Computed values

interstitially incorporated Na in amorphous GeO2 (Fermi level at mid-gap) was studied in HSE06 on r2SCAN geometries (remark: not checked against measurements; a learned potential made the glass), where its energetically favoured charge state equals 1 e.